First-principles data

1. PdNi (11-20) surface [P3m1], 6.6 Å film: HSE06 (remark: doubtful: the run may have ended in a false, metastable or unconverged electronic or spin state) density of states within about 0.2 eV of the Fermi energy 0.222 states/eV per atom, spin polarization around the Fermi energy 7.62 %, maximum local spin moment 1.189 μ_B
2. Fe₅Ga (100) surface [Cmmm], 7.8 Å film: HSE12 density of states within about 0.2 eV of the Fermi energy 0.219 states/eV per atom, spin polarization around the Fermi energy -1.26 %, maximum local spin moment 3.352 μ_B